{"formula": "cubic Y2O3", "case": "O vacancy adjacent to the Y vacancy (VO–VY), charge 0, spin 1/2, on the Y site with 6 O at a mean 2.28 Å, about C1 symmetry, nucleus: Y with 6 O at 2.19 to 2.32 Å, 2.28 Å from the atom with the most spin", "xc": "PBEsol on HSE06 geometries", "remark": "this charge is never the stable one; the isotropic part lacks core polarization", "isotropic part of the ⁸⁹Y hyperfine tensor [MHz]": 6.25, "⁸⁹Y dipolar hyperfine coupling constant T (A∥ = A_iso + 2T) [MHz]": 0.09}